{"formula": "F-43m LiAlGe(110) on P42/mnm MgF2(110)", "xc": "r²SCAN+rVV10", "work of separation (WoS) [J/m²]": 0.51, "minimum atom–atom distance between film and substrate [Å]": 1.81, "dipole-induced potential shift at the interface [eV]": -0.06}
{"formula": "Pt(001) on BaSO4(001) (baryte structure)", "xc": "r²SCAN+rVV10", "remark": "this method failed a lab check: a work of adhesion's change between two substrates", "interfacial cleavage energy [J/m²]": 0.63, "work of adhesion (limited to the metal's work of cohesion) [J/m²]": 0.63, "contact angle [°]": 139}
{"formula": "Pmn21 Cu3PSe4(110) on Pmc21 ScAlN2(010) [wurtzite (10-10)]", "xc": "r²SCAN+rVV10", "work of separation (WoS) [J/m²]": 1.19, "minimum atom–atom distance between film and substrate [Å]": 1.93, "dipole-induced potential shift at the interface [eV]": 1.92}
{"formula": "Pmc21 AlInN2 (100) [wurtzite (11-20)] on a P-4m2 AlInP2 (112) [zincblende (110)] substrate", "xc": "r²SCAN+rVV10", "work of separation (WoS) [J/m²]": 1.62, "minimum atom–atom distance between film and substrate [Å]": 1.72, "dipole-induced potential shift at the interface [eV]": -0.79}
{"formula": "I4/mcm Zr2Si (001) on a Pnma SrCaSi (100) substrate", "xc": "r²SCAN+rVV10", "remark": "this method failed a lab check: work of separation", "work of separation (WoS) [J/m²]": 1.41}
{"formula": "Pt (001) deposited on TiSi2 (001) (C54 type)", "xc": "r²SCAN+rVV10", "remark": "this method failed its lab check", "interfacial cleavage energy [J/m²]": 5.08, "work of adhesion (limited to the metal's work of cohesion) [J/m²]": 5.00, "contact angle [°]": 0}
{"formula": "P-31c Ti6O (0001) on a P63/mmc Sr (0001) substrate", "xc": "r²SCAN+rVV10", "work of separation (WoS) [J/m²]": 1.94, "minimum atom–atom distance between film and substrate [Å]": 3.15, "work function difference (Ti6O minus Sr) [eV]": 2.05}
{"formula": "F-43m TiPtSn (110) on a F-43m InP (110) substrate", "xc": "r²SCAN+rVV10", "work of separation (WoS) [J/m²]": 2.27, "minimum atom–atom distance between film and substrate [Å]": 2.58, "dipole-induced potential shift at the interface [eV]": 0.47}
{"formula": "Fm-3m Cu (111) on an Imma Ca3GeO (121) substrate", "xc": "r²SCAN+rVV10", "remark": "this method failed a lab check: work of separation", "work of separation (WoS) [J/m²]": 1.30}
{"formula": "R-3c Ti2O3 (11-20) on a Pna21 BeSiN2 (100) substrate", "xc": "r²SCAN+rVV10", "remark": "this method failed a lab check: work of separation", "work of separation (WoS) [J/m²]": 2.67}
{"formula": "P2/c ZnWO4(010) on Pna21 BeSiN2(010)", "xc": "r²SCAN+rVV10", "work of separation (WoS) [J/m²]": 2.18, "minimum atom–atom distance between film and substrate [Å]": 1.67, "dipole-induced potential shift at the interface [eV]": -0.17}
{"formula": "Im-3m V (110) on a C2/m Nb2Se (001) substrate", "xc": "r²SCAN+rVV10", "work of separation (WoS) [J/m²]": 2.85, "minimum atom–atom distance between film and substrate [Å]": 2.54, "work function difference (V minus Nb2Se) [eV]": 1.46}
{"formula": "Fm-3m VH2 (110) on a P-3m1 Ag2F (01-11) substrate", "xc": "r²SCAN+rVV10", "work of separation (WoS) [J/m²]": 1.89, "minimum atom–atom distance between film and substrate [Å]": 1.98, "work function difference (VH2 minus Ag2F) [eV]": -0.80}
{"formula": "Ag (001) deposited on M′-fergusonite-type YTaO4 (−111)", "xc": "r²SCAN+rVV10", "remark": "this method failed a lab check: a work of adhesion's change between two substrates", "interfacial cleavage energy [J/m²]": 0.61, "work of adhesion (limited to the metal's work of cohesion) [J/m²]": 0.61, "contact angle [°]": 122}
{"formula": "Pnma NiSi (001) on a P63/mmc InSe (0001) substrate", "xc": "r²SCAN+rVV10", "remark": "this method failed a lab check: work of separation", "work of separation (WoS) [J/m²]": 0.46}
{"formula": "Imm2 Cu2GeTe3 (010) on a P63mc CdS (11-20) substrate", "xc": "r²SCAN+rVV10", "remark": "this method failed a lab check: work of separation", "work of separation (WoS) [J/m²]": 0.35}